At the HSE06 hybrid DFT level, ZrTi3N2 in Imma shows an electronic density of states near the Fermi level (within about 0.4 eV) of 0.355 states/eV per atom.
At the r²SCAN+rVV10 level, Pt3SSe2Te3 in P3m1 (uniaxial strain ∥ [1-100]: +3%, transverse dimensions constant) shows an electronic density of states near the Fermi level (within about 0.2 eV) of 0.297 states/eV per atom.
According to DFT (PBEsol), Mg4Sn3GeAs8 in P1 (remark: without LO-TO splitting) has an ω_max(Γ) of 291 cm^-1.
At the r2SCAN meta-GGA level, CuSnCl6 in R-3 shows a ρ_calc of 3.587 g cm⁻³, an average nearest-neighbor distance of 2.437 angstrom, an a of 6.150 angstrom, a lattice parameter c of 16.75 angstrom and an average nearest-neighbor distance at the 6-coordinate Cu site of 2.433 angstrom.
At the MS-PBEl level, TiGa in Amm2 (remark: doubtful: it includes the strain energy of another functional's geometry) shows a ΔHf of -0.5 eV per atom.
According to DFT (PBEsol), Au6Sb3Te2Se in Cm has an electronic density of states near the Fermi level (within about 0.4 eV) of 0.419 states/eV per atom, a highest Gamma-point phonon wavenumber of the calculated cell of 151.4 cm^-1 and an energy of mixing ΔE_mix (reference states: Au2SbTe and Au2SbSe, both in space group R3m) of 4.047 meV atom⁻¹.
According to r2SCAN meta-GGA, Cu2ZnI4 in I-42m (+1% uniaxial strain parallel to [100]) has a lowest zone-center optical phonon frequency (negative if imaginary) of 50.35 cm^-1, an orientationally averaged electronic relative permittivity εr,∞ of 4.995 and a directionally averaged long-wavelength refractive index of 2.235.
According to DFT (PBEsol), YbNi4Zn in F-43m has a compression modulus of 152 GPa.
At the PET-OMAD-S (machine-learned potential) level, CsCd4As3 in P4/mmm shows a Voigt–Reuss–Hill shear modulus of 15.06 GPa, an E_Hill of 38.52 GPa, an elastic constant C11 of 68.24 GPa, an elastic constant C12 of 16.56 GPa, an elastic constant C13 of 16.44 GPa and an elastic constant C33 of 36.71 GPa.
At the HSE06 hybrid DFT level, ZnCoP2O7 in P1 shows a largest on-site spin moment of 2.740 μ_B.
At the r2SCAN meta-GGA level, MgCuInSn in P3m1 shows a product of resistivity and electron mean free path along the c direction of 17.84 10⁻¹⁶ Ω m².
At the DFT (PBEsol) level, Ag2CuNbTe4 in P-42m shows a lowest zone-center optical phonon frequency (negative if imaginary) of 42.48 cm^-1, an orientationally averaged electronic relative permittivity εr,∞ of 8.896, an average lattice thermal conductivity at room temperature of 3.634 W/(m·K), a κ_lat ⊥ c at room temperature of 3.295 W/(m·K), a lattice thermal conductivity in the c direction at room temperature of 4.310 W/(m·K) and a directionally averaged lattice thermal conductivity at room temperature without isotope scattering of 3.668 W/(m·K).
According to r2SCAN meta-GGA, Ti6Al3C2N in Cm has an average distance between N and its 6 nearest neighbours of 2.077 angstrom and an average distance between C and its 6 nearest neighbours of 2.097 angstrom.
According to PET-OMat-S (machine-learned potential), InAl4P4Sb in R3m (+1.5% uniaxial strain parallel to [11-20]) (remark: without LO-TO splitting) has an ω_max(Γ) of 438 cm^-1.
According to DFT (PBEsol), MgCdSeTe in R3m (remark: doubtful) has an orientationally averaged electronic relative permittivity εr,∞ of 6.685 and a directionally averaged long-wavelength refractive index of 2.586.
According to r2SCAN meta-GGA, In3Ga4P6As in R3m has an electron effective mass of 0.11 m0.
At the DFT (PBEsol) level, RbK3Na2As2 in P3m1 (-3% uniaxial strain along [11-20]) (remark: without LO-TO splitting) shows an ω_max(Γ) of 177 cm^-1.
At the mTASK level, SrSnSe2 in R-3m shows a calculated minimum direct band gap of 2.238 eV.
At the r2SCAN meta-GGA level, YNi2Si2 in I4/mmm (ε_biax = -1% in the (110) plane) shows a lowest zone-center optical phonon frequency (negative if imaginary) of 133.0 cm^-1.
At the SevenNet-0 (machine-learned potential) level, Cd2HgO3 in R-3m shows a compression modulus of 96 GPa.
At the HSE06+D3(BJ) level, AlInSi2S6 in Cm (remark: without LO-TO splitting) shows an ω_max(Γ) of 604 cm^-1.
At the PET-OMat-S (machine-learned potential) level, FeSi2 in Fm-3m (+1.2% biaxial strain in the (001) plane) (remark: without LO-TO splitting) shows an ω_max(Γ) of 312 cm^-1.
At the DFT (PBEsol) level, LaPtSbO6 in P312 (ε_biax = +1.6% in the (0001) plane) shows a lowest zone-center optical phonon frequency (negative if imaginary) of 113.5 cm^-1, an orientationally averaged electronic relative permittivity εr,∞ of 5.091, a directionally averaged long-wavelength refractive index of 2.256 and a ne − no of -0.280.
According to r²SCAN+D3(BJ)-ATM, Sc2Al3AgSe8 in Imm2 has an atomic volume of 23 Å3/atom.
According to r2SCAN meta-GGA, LaYCo in Immm (at 2 gigapascals) has a lowest zone-center optical phonon frequency (negative if imaginary) of 55.37 cm^-1.
At the r2SCAN meta-GGA level, SbGaO3 in Pcca shows a calculated band gap of 2.0 eV.
At the DFT-LDA level, Y2VAu3 in R-3m shows a calculated band gap of 0.0 eV.
According to DFT (PBEsol), GaB2P3 in Imm2 has an electron effective mass of 0.32 m0.
At the DFT (PBEsol) level, Sn2Ge3SiN8 in R3m (-1.5% uniaxial strain parallel to [0001]) shows a calculated band gap of 1.6 eV.
According to HSE06 hybrid DFT, K3NbSe4 in I-43m has an electron effective mass of 0.94 m0.
According to r²SCAN+D3(BJ), SnGe in Pmna (+1% uniaxial strain parallel to [010]) has an atomic volume of 28 Å3/atom.
At the r2SCAN meta-GGA level, Cu2STe in P-4m2 shows an a of 3.811 angstrom, a lattice parameter c of 5.686 angstrom, a ρ_calc of 5.764 g cm⁻³ and an average nearest-neighbor distance of 2.308 angstrom.